r2SCAN+rVV10 predicts that Pb2ThF8 (C2/m) has a number of 5f electrons per thorium atom in filled states of 0.6, a VBM-referenced center of mass of the occupied Th 5f partial DOS of -2.78 eV, a number of 2p electrons per fluorine atom in filled states of 5.5 and a VBM-referenced center of mass of the occupied F 2p partial DOS of -2.59 eV.
r2SCAN predicts that Hf2VPd4As4 (Pm) has a number of 4s electrons per arsenic atom in filled states of 1.6, an occupied As 4s band centre relative to EF of -11.95 eV, a number of 4p electrons per arsenic atom in filled states of 3.7 and an occupied As 4p band centre relative to EF of -4.11 eV.
HSE06 gives BaCeCuTeS2 (Cmcm) a calculated Eg^dir of 1.74 eV.
r2SCAN+rVV10 predicts that Rb2PrDyTe4 (P2/m) has a shortest Dy–Te bond length of 3.11 Å, a shortest Pr–Te bond length of 3.19 Å and a shortest Rb–Te bond length of 3.58 Å.
r2SCAN predicts that Zr3Ir2Si3 (Cmcm) has an absorptive part ε2 of the interband dielectric function averaged from 800 to 2500 nm of 21.
r2SCAN predicts that EuRh3B2 (P6/mmm) has a log-log slope of magnetic moment versus volume of 0.04 and a bulk modulus of 206 GPa.
r2SCAN+rVV10 predicts that TlRuCl6 (C2/c) has a calculated Eg^dir of 0.26 eV and a bandgap calculated with spin–orbit coupling (SOC) of 0.21 eV.
r2SCAN predicts that KMoO2(PO4) (Fddd) has a bulk-to-shear modulus ratio of 2.09, a longitudinal wave velocity of 4.67 km/s, a sound velocity vT (shear mode) of 2.52 km/s, a Debye sound velocity vD of 2.82 km/s, a TD of 341 K and a minimum lattice thermal conductivity κ_min of 0.89 W m-1 K-1.
r2SCAN+rVV10 gives Ba3Pd4Sb4 (Pmmm) an imaginary part of the interband dielectric function at 0.5 eV of 19, an imaginary part of the interband dielectric function at 0.75 eV of 16, an imaginary part of the interband dielectric function at 1 eV of 13, an imaginary part of the interband dielectric function at 1.25 eV of 9.0, an imaginary part of the interband dielectric function at 1.5 eV of 11 and an imaginary part of the interband dielectric function at 2 eV of 8.8.
r2SCAN gives Ca2Ir2Cu (Immm) an absorption cross section per particle volume (C_abs/V) for a small sphere immersed in water, 400 to 700 nm of 14 μm²/μm³ and an absorption cross section per particle volume (C_abs/V) for a small sphere immersed in water, 700 to 1350 nm of 5.0 μm²/μm³.
r2SCAN+rVV10 gives RbLi2NbS4 (I-42m) an electron effective mass in the ab plane of 2.6 m_0 and an electron effective mass along [001] of 1.0 m_0.
r2SCAN gives EuPd3Al2 (P6/mmm) an absorption cross section per particle volume (C_abs/V) for a small sphere immersed in water, 400 to 700 nm of 28 μm²/μm³ and an absorption cross section per particle volume (C_abs/V) for a small sphere immersed in water, 700 to 1350 nm of 4.3 μm²/μm³.